Simulation summary

- orthorhombic Ni2In3Sn (Fmm2): r2SCAN V/N 18.5 A^3/atom
- cubic ScZrF6 (Fm-3m): r2SCAN V/N 17.5 A^3/atom
- tetragonal Mg5S4Te (I-4m2), -2% biaxial strain in the (001) plane: SG4 static dielectric constant ε0 7.1
- ScInAl2N4 (P2/m): MS2 (remark: doubtful) me* 0.57 m_0
- orthorhombic CsKTlTaSe4 (I222): HSE06 theoretical energy band gap 3.11 eV
- rhombohedral NaTaN2 (R-3m): HSE06@PBE theoretical Eg (direct) 3.147 eV
- trigonal Sn2Ge5Si (P3m1), +3% uniaxial strain along [0001], other dimensions held: r2SCAN minimum optical phonon frequency ω_min at the Γ point (imaginary modes negative) 45.24 1/cm
- MgCu4Sn-type MgLaNi4: HSE06 (remark: doubtful: it includes the strain energy of another functional's geometry) enthalpy of formation -0.24 eV atom⁻¹
- tetragonal Ga2AlPSb2 (I-4m2): HSE06 V/N 20.9 A^3/atom
- In4AlNSb4 (R3m): r2SCAN (remark: without LO-TO splitting) highest-frequency Γ mode without LO–TO splitting 506 1/cm
- tetragonal RuNiCuAl2 (I4mm), +2.4% uniaxial strain along [110]: AM05 density of electronic states g(E) within roughly 0.2 eV on either side of the Fermi level 0.455 states/eV per atom
- MgRh5 (P-62m), +2% biaxial strain in the (0001) plane: r²SCAN+D3(BJ) V/N 14.2 A^3/atom